First-principles data

| formula | space group | functional | result | experimental value |
|---|---|---|---|---|
| W2InCsO8 | No. 147 | r2SCAN | density 5.17 g/cm³; energy above competing phases 23 meV/atom; cohesive energy 5.74 eV/atom | - |
| YSeS | No. 129 | PBEsol | density 5.40 g/cm³; states at Fermi level 0.16 per eV per atom | - |
| ScTaO4 (scandium tantalate) | No. 109 | PBEsol | density 6.81 g/cm³ | - |
| NbFeRh2 | P4/mmm | r2SCAN | density 10.13 g/cm³; cohesive energy 5.83 eV/atom; states at Fermi level 0.58 per eV per atom | - |
| Li2Co5AlO8 | Immm | r2SCAN+U | density 5.25 g/cm³; energy above competing phases 50 meV/atom | - |
| Sc16O21 | No. 2 | r2SCAN | density 3.94 g/cm³; energy above competing phases 98 meV/atom; cohesive energy 6.91 eV/atom; states at Fermi level 0.16 per eV per atom | - |
| Ti2DyLiO6 | No. 146 | r2SCAN | density 5.51 g/cm³; energy above competing phases 70 meV/atom | - |
| LaTaF8 | P422 | r2SCAN | density 6.27 g/cm³; energy above competing phases 17 meV/atom; cohesive energy 5.76 eV/atom | - |
| V6Ba10O25 | No. 174 | r2SCAN | density 4.61 g/cm³; energy above competing phases 22 meV/atom; cohesive energy 6.02 eV/atom | - |
| Li2Si | R-3m | r2SCAN+rVV10 | density 1.39 g/cm³; energy above competing phases 39 meV/atom; cohesive energy 2.92 eV/atom; states at Fermi level 0.17 per eV per atom | Li2Si (C2/m): density 1.364 g/cm³ |
| KPaF6 (potassium hexafluoroprotactinate(V)) | No. 148 | r2SCAN | density 5.01 g/cm³; energy above competing phases 18 meV/atom; cohesive energy 5.41 eV/atom | - |
| ZrBaCl6 | No. 148 | r2SCAN+rVV10 | density 3.09 g/cm³; energy above competing phases 41 meV/atom; cohesive energy 4.47 eV/atom | ZrBaCl6 (phase not stated): density 3.15 g/cm³ (298 K) |
| Pb2TmNa | No. 139 | r2SCAN | density 9.41 g/cm³; states at Fermi level 0.356 per eV per atom | - |
| MgLiGe | No. 216 | PBEsol | density 2.82 g/cm³; states at Fermi level 0.55 per eV per atom | - |
| TiRhSn | F-43m | r2SCAN+rVV10 | density 7.79 g/cm³; energy above competing phases 70 meV/atom; cohesive energy 5.37 eV/atom; states at Fermi level 0.89 per eV per atom | - |
| AgH2F3 | Immm | r2SCAN+D4 | density 3.76 g/cm³; energy above competing phases 39 meV/atom | - |
| ScBi2O4I | No. 123 | r2SCAN | density 7.74 g/cm³; energy above competing phases 56 meV/atom; cohesive energy 4.63 eV/atom | - |
| Ti3Rb2O7 | No. 12 | r2SCAN | density 3.75 g/cm³; cohesive energy 5.92 eV/atom | - |
| Se2Cl2 | P2/c | r2SCAN+D4 | density 3.19 g/cm³; energy above competing phases 55 meV/atom | - |
| CuAsCl | P-3m1 | r2SCAN | density 4.49 g/cm³; energy above competing phases -43 meV/atom; cohesive energy 3.14 eV/atom | - |
| KH2PO4 | Fdd2 | r2SCAN | density 2.34 g/cm³; energy above competing phases -23 meV/atom; cohesive energy 4.48 eV/atom | KH2PO4 (I-42d): density 2.34 g/cm³ (single crystal) |
| Rh6Mg4CaSb6 | No. 229 | r2SCAN | density 7.25 g/cm³; energy above competing phases 196 meV/atom; cohesive energy 3.83 eV/atom; states at Fermi level 0.37 per eV per atom | - |
| half-Heusler ScNiBi | F-43m | r2SCAN | density 8.67 g/cm³; energy above competing phases -142 meV/atom; cohesive energy 4.36 eV/atom | - |
| BaAg2Te2 | Pnma | r2SCAN+rVV10 | density 6.80 g/cm³; energy above competing phases -23 meV/atom; cohesive energy 3.63 eV/atom | - |